r2SCAN+rVV10 run on MgSb3 in Pmm2, no. 25 finished: V/N = 28.1 Å3/atom
r2SCAN+U run on NaPuO5C in P63/mmc, no. 194 finished: V/N = 12.8 Å3/atom